Crystal & Symmetry & System & Functional & D(E) averaged from about 0.4 eV below to about 0.4 eV above E$_F$ [states/eV per atom] \\
\hline
Ta$_2$NbN$_3$ & P$\bar{6}$, No. 174 & V$_\text{Ta}$ (q = 0) defect (6-fold site), 36 atoms per supercell & DFT (PBE) & 0.206 \\